Computed values

r²SCAN predicts that BaSr3SbBr5 in Imm2, #44 has a harmonic mean of the directional hole effective masses of 0.653 m₀ and a highest zone-center phonon frequency of the computed cell of 147.7 cm^-1.
r2SCAN+D4 gives Ba2BiSbO5 in P21 (remark: doubtful) a harmonic mean of the directional hole effective masses of 2.167 m₀.
AM05 predicts that RbPCl3F in P1, #1 (remark: doubtful) has a harmonic mean of the directional hole effective masses of 3.506 m₀.
r2SCAN+D4 predicts that In5AlP4As2 in P3m1, #156 has a harmonic mean of the directional hole effective masses of 0.182 m₀.